DFT (PBEsol) run on K4ZnAsP (R3m), Cs substituting for K (next to 3 As, 6 K and 1 P), 1 in 16 finished: substitutional energy = 0.10 eV
PET-OMat-S+D3(BJ) (machine-learned potential) run on Al₃PAs₂ (I4̄m2), Ge_Al defect (next to 2 As and 2 P), 1 out of 15 finished: substitutional energy = 1.33 eV
hybrid DFT (HSE06) run on InLiSi₂O₆ (C2/c), Al_Si defect, 1 out of 8 (remark: doubtful: it includes the strain energy of another functional's geometry) finished: substitutional energy = 3.03 eV
hybrid DFT (HSE06) run on Sn2S3Te, P substituting for S (site 2 of 3) in a sheet, 1 in 18 (remark: doubtful: it includes the strain energy of another functional's geometry) finished: substitutional energy = 1.80 eV
PET-MAD-S 1.6+D3(BJ) (machine-learned potential) run on In7AlP2As6 (Pmm2), Sb substituting for P (next to 4 In), 1 in 4 finished: substitutional energy = 0.64 eV
DFT (r2SCAN) run on Fe3O4 (I41/amd), P substituting for O, 1 in 16 (remark: doubtful) finished: substitutional energy = 4.87 eV
hybrid DFT (HSE06) run on BiPd₆Ca (P4/mmm), Ti_Ca defect, 1 out of 4 (remark: doubtful) finished: substitutional energy = -0.34 eV
SCAN+rVV10 run on SiO₂ (silicon(IV) oxide) (P6₃22), Na_Si defect, 1 out of 12 (remark: doubtful: it includes the strain energy of another functional's geometry) finished: substitutional energy = 11.63 eV